Simulation summary

amorphous InGaZnO4 quenched at 3 K/ps, Ga atom (bonded to 4 O at 1.85 to 1.95 Å), defect-free, melt-quenched sample 7
functional: LAK on r2SCAN geometries
remark: such values missed their lab check; a learned potential made the glass
C_Q(⁷¹Ga): -13.1 MHz